Calculated properties

Interstitial H in Li2Ga2TiGeO8 (space group R3) was studied in the study of a defect (r2SCAN, against HSE06's band edges), where its ΔHf of the defect at EF = E_VBM + Eg/2 in its most favorable growth limit equals 0.42 eV.

Within r²SCAN, YPtAs(11-28) (space group P63/mmc, no. 194) is found to have a surface energy σ of 1.11 J/m².

Pd38Zn6As (space group Amm2, no. 38) was studied in DFT-LDA, where its crystallographic density Dx equals 11.80 g/cc, its formation energy with respect to competing phases equals 39 meV per atom and its DOS(EF) equals 1.21 per eV per atom.

Within r²SCAN, InMo3Te3 (space group P63/m, no. 176) is found to have a net spin moment of 0.00 μ_B/atom.

Within r2SCAN+rVV10, BiIn3Te2(211) (space group I4/mmm, no. 139) is found to have a work function of 4.43 eV.

LaDyAl2O6 (space group R32, no. 155) was studied in r²SCAN (remark: 4f moments left out), where its net spin moment equals 0.00 μ_B/atom.

Within HSE, NaBaHfSbO6 (space group P42/mmc) is found to have a calculated electronic band gap of 5.36 eV.

Within r²SCAN, CsCu6Ge2 (space group P4/mmm, no. 123) is found to have a crystallographic density Dx of 6.45 g/cc, a formation energy with respect to competing phases of 122 meV per atom, a cohesive energy (E_coh) of 3.49 eV atom⁻¹ and a DOS(EF) of 0.35 per eV per atom.